Calculated properties

According to HSE06 + transition-state theory with a kT/h prefactor, an O vacancy near the interface of amorphous Al2O3 on amorphous InGaZn4O7 (2.2 Å into the amorphous InGaZn4O7 from interface 1, total charge +1, reaction: H in the O vacancy → the vacancy + H on a nearby anion) (remark: one path at one site in one model; not checked against measurements) has a log10 k_f (k_f in s⁻¹, ZPE-corrected) at 125 °C of -6.4, a log10 k_f (k_f in s⁻¹, ZPE-corrected) at 400 °C of 1.7, a log10 k_r (s⁻¹, ZPE-corrected, T = 125 °C) of -5.0 and a log10 k_r (s⁻¹, ZPE-corrected, T = 400 °C) of 2.5. At the r2SCAN + transition-state theory with a kT/h prefactor level, an N vacancy near the interface of Si3N4 on the polar faces of Al0.25Ga0.75N (5.9 Å into the Al0.25Ga0.75N from interface 2, the N face, (000-1), of Al0.25Ga0.75N against Si3N4, total charge +2, reaction: H in the N vacancy → the vacancy + H on a nearby anion) (remark: one path at one site in one model; not checked against measurements) shows a log10 k_f (k_f in s⁻¹, ZPE-corrected) at 125 °C of -15.4, a log10 k_f (k_f in s⁻¹, ZPE-corrected) at 400 °C of -3.6, a log10 k_r (s⁻¹, ZPE-corrected, T = 125 °C) of -7.7 and a log10 k_r (s⁻¹, ZPE-corrected, T = 400 °C) of 0.9.